Q³ α-cristobalite SiO2(101) surface (4.9 SiOH nm⁻²), band of the Mo-O stretch of O bonded to Mo (one mode per cell) at the reacting site before the step O-MoOCl3* + H2S → O-MoOCl2(SH)* + HCl (earlier: MoOCl4 binds at O-H and loses Cl as HCl), 1.6 nm² cell | rev-vdW-DF2 | mean bond length ⟨r⟩ of the stretching bonds 1.666 Å